{"compound": "cubic BiFeBa2O6(110)", "space_group": "Fm-3m", "system": "8.7 Å film", "method": "r²SCAN", "remark": "not the ground state", "electron affinity χ [eV]": 4.10}
{"compound": "cubic Ba4O3", "space_group": "P-43m", "method": "MACE-MPA-0 (machine-learned potential)", "compression modulus [GPa]": 23}
{"compound": "Ba3La6Co2Cu", "space_group": "P-31m", "method": "HISS", "computed band gap [eV]": 0.00}
{"compound": "trigonal Zn2YbAs2", "space_group": "P-3m1", "method": "vdW-DF-cx", "remark": "doubtful", "average DOS within approximately ±0.4 eV of the Fermi level [states/eV per atom]": 0.020}
{"compound": "α-SnS", "space_group": "Pnma", "system": "Co substitutional on Sn (Co_Sn), 1 in 16", "method": "HSE06", "computed widest band gap in the vicinity of the Fermi level [eV]": 1.370, "computed occupied-unoccupied gap [eV]": 1.370, "total magnetic moment per cell [μB]": 3, "maximum spin magnetic moment on a single atom [μB]": 2.552, "expt.": "undoped SnS (Pnma): band gap 1.08 eV (300 K, optical absorption)"}
{"compound": "orthorhombic AgYSi(001)", "space_group": "Pnma", "system": "11.9 Å film", "method": "HSE06", "remark": "doubtful: it includes the strain energy of another functional's geometry", "surface formation energy [J m⁻²]": 1.60}
{"compound": "orthorhombic HgCd4S4Se(100)", "space_group": "Imm2", "system": "8.3 Å film", "method": "HISS", "VBM depth below vacuum [eV]": 6.62}
{"compound": "Cs2Rb2HgBi2", "space_group": "R-3m", "system": "Te substituting for Bi, 1 in 8", "method": "HSE06", "computed widest band gap in the vicinity of the Fermi level [eV]": 0.579, "computed occupied-unoccupied gap [eV]": 0.000}
{"compound": "triclinic ScSbSe2Te", "space_group": "P1", "system": "neutral Se self-interstitial (Se_i), 40-atom cell, from the pure elements", "method": "rVV10", "E_f [eV]": 1.11}
{"compound": "tetragonal Sn4GeTe5(100)", "space_group": "I4", "system": "19.7 Å film", "method": "LDA", "electron affinity χ [eV]": 4.05}
{"compound": "rhombohedral RhTa2C", "space_group": "R-3m", "system": "neutral Ta vacancy (V_Ta), 28-atom cell, from the pure elements", "method": "r²SCAN", "E_f [eV]": 3.45}
{"compound": "tetragonal GaFe5Ti4(110)", "space_group": "P4/mmm", "system": "8.2 Å film", "method": "r²SCAN", "remark": "doubtful", "average DOS within approximately ±0.2 eV of the Fermi level [states/eV per atom]": 0.698, "degree of spin polarisation around E_F [%]": -32.08, "maximum spin magnetic moment on a single atom [μB]": 2.465}